DFT (LDA) run on tetragonal Mn2Ge in I4/mmm, no. 139 finished: computed band gap = 0.00 eV